Compound & Space group & Case & Method & Result \\
\hline
ZrCoSn & P-62m, no. 189 & treated as non-magnetic & r2SCAN & ΔHf -0.41 eV/atom \\
CeRu2P2 & I4/mmm, no. 139 & - & r2SCAN & modulus of rigidity 101.5 GPa; tensile modulus 245 GPa \\
CsCuCl2 & P1 & - & r²SCAN+rVV10 & theoretical density 4.25 g/cm^3; E_coh 3.34 eV/atom \\
Nd3Fe2Ni9B4 & P6/mmm & - & r2SCAN & ΔHf -0.33 eV/atom \\
CaPt(CN)2 & P21/m, no. 11 & - & r2SCAN & calculated band gap 0.43 eV \\
LuMnCo4 & F-43m, no. 216 & - & r2SCAN & theoretical density 9.53 g/cm^3; signed distance to the hull of all other phases (positive above) -28 meV/atom; E_coh 4.60 eV/atom; N(EF) 1.07 per eV per atom \\
(C2H3N)2(Br2) & C2/m & - & vdW-DF2 & magnetic moment per atom 0.00 μB/atom \\
BiMg2O2(PO4) & Cmcm, no. 63 & - & r2SCAN & calculated lowest direct bandgap 4.30 eV \\
MnCl3 & R-3c & - & HSE06 & calculated band gap 0.32 eV \\
Hf5Ir13Cu2 & P4/mmm, no. 123 & - & PBE & magnetic moment per atom 0.00 μB/atom \\
PtAuZn2 & P4/mmm, no. 123 & - & PBE & theoretical density 14.07 g/cm^3; signed distance to the hull of all other phases (positive above) 14 meV/atom; E_coh 3.08 eV/atom; N(EF) 0.32 per eV per atom \\
CaSiF6 & R-3 & - & r²SCAN0 & calculated band gap 11.52 eV \\